Calculated properties

Compound & Space group & System & Theory & Result \\
\hline
CsTlCl3 & Fm-3m & +2% uniaxial strain along [110] & PBEsol & elastic strain energy 0.279 meV per atom; uniaxial normal stress (compression negative) 0.163 GPa \\
Cd$_{2}$S$_{3}$Se$_{2}$Zn$_{3}$ & #160 & (0001) plane strained biaxially by -1.6% & Stillinger-Weber (force field) & elastic strain energy 5.081 meV per atom; mean in-plane stress (negative in compression) -2.233 GPa \\